1. intermetallic HfZrCu2 [P4mm, No. 99]: r2SCAN meta-GGA DOS within ~0.2 eV of E_F 0.542 states/eV per atom, average band velocity magnitude at E_F 4.771 10⁵ m/s
2. Zr2Ti2GeSi [P4mm, No. 99]: OFR2 DOS within ~0.2 eV of E_F 0.854 states/eV per atom
3. CsRb3K2As2 (cesium rubidium potassium arsenide) [P3m1, No. 156], +1% uniaxial strain along [0001]: rev-vdW-DF2 DOS within ~0.2 eV of E_F 0.684 states/eV per atom
4. intermetallic BaCu2Ga2 [I4/mmm, No. 139]: DFT (PBEsol) DOS within ~0.2 eV of E_F 0.583 states/eV per atom, intraband plasma frequency ω_p (isotropic average) 5.202 eV, basal-plane Drude plasma energy ħω_p 5.727 eV, unscreened plasma frequency along c 3.946 eV, bulk resistivity × MFP, directional mean 11.64 10⁻¹⁶ Ω m², ab-plane ρ × λ 10.04 10⁻¹⁶ Ω m²
5. Pb2TiS3Se3 [P3m1, No. 156], on the lattice of Sn2TiS3Se3: SCAN DOS within ~0.2 eV of E_F 0.210 states/eV per atom
6. ditungsten nitride (W2N) [R-3m, No. 166], at 8 GPa: PBEsol+SOC DOS within ~0.2 eV of E_F 0.534 states/eV per atom, average band velocity magnitude at E_F 4.004 10⁵ m/s
7. rock-salt columbium carbide, +1% biaxial strain in the (110) plane: r2SCAN+D3(BJ) DOS within ~0.2 eV of E_F 0.354 states/eV per atom, average band velocity magnitude at E_F 8.365 10⁵ m/s, intraband plasma frequency ω_p (isotropic average) 7.632 eV, bulk resistivity × MFP, directional mean 7.183 10⁻¹⁶ Ω m², elastic strain energy 4.431 meV atom⁻¹, direction-averaged in-plane stress σ_ip (positive for tension) 6.216 GPa
8. InVO2 [R-3m], +4.5% shear strain between [0001] and [1-100]: HSE03 DOS within ~0.2 eV of E_F 0.044 states/eV per atom, spin polarisation near the Fermi level -20.18 %, maximum spin magnetic moment on a single atom 1.666 μ_B, elastic strain energy 3.441 meV atom⁻¹, σ_shear 1.838 GPa
9. intermetallic Ba2Y2LiAg3 [I4mm, No. 107], -1.5% uniaxial strain along [001]: LAK DOS within ~0.2 eV of E_F 0.869 states/eV per atom
10. intermetallic TaAuAl [P4/nmm, No. 129]: r2SCAN meta-GGA DOS within ~0.2 eV of E_F 0.438 states/eV per atom, intraband plasma frequency ω_p (isotropic average) 4.697 eV, basal-plane Drude plasma energy ħω_p 5.370 eV, unscreened plasma frequency along c 2.915 eV, bulk resistivity × MFP, directional mean 13.60 10⁻¹⁶ Ω m², ab-plane ρ × λ 10.45 10⁻¹⁶ Ω m²
11. intermetallic MgMo2Au3 [P4/mmm, No. 123], on the lattice of MgMo2Rh3: r2SCAN meta-GGA DOS within ~0.2 eV of E_F 0.659 states/eV per atom, intraband plasma frequency ω_p (isotropic average) 6.030 eV, basal-plane Drude plasma energy ħω_p 6.925 eV, unscreened plasma frequency along c 3.631 eV, bulk resistivity × MFP, directional mean 8.518 10⁻¹⁶ Ω m², ab-plane ρ × λ 6.533 10⁻¹⁶ Ω m²
12. BaMnRhP2 [I-4m2]: r2SCAN+rVV10 DOS within ~0.2 eV of E_F 0.502 states/eV per atom
13. GaAl2P3 [Immm], on the lattice of GaAl2As3: rSCAN DOS within ~0.2 eV of E_F 0.476 states/eV per atom
14. LaPdSi [P-6m2], -1.2% uniaxial strain along [1-100]: HSE06 hybrid DFT DOS within ~0.2 eV of E_F 0.530 states/eV per atom, average band velocity magnitude at E_F 5.308 10⁵ m/s, elastic strain energy 0.961 meV atom⁻¹, σ (uniaxial, tension positive) -1.029 GPa
15. Y3ScO [Pm-3m]: BEEF-vdW DOS within ~0.2 eV of E_F 1.283 states/eV per atom, G_VRH 23.92 GPa, aggregate Young's modulus Y (VRH) 64.08 GPa, elastic constant C11 76.93 GPa, elastic constant C12 61.43 GPa, elastic constant C44 48.50 GPa
16. Ge2Si3C3 [P3m1, No. 156], +3% shear strain between [11-20] and [1-100]: r2SCAN meta-GGA DOS within ~0.2 eV of E_F 0.211 states/eV per atom, elastic strain energy 4.242 meV atom⁻¹, σ_shear 3.481 GPa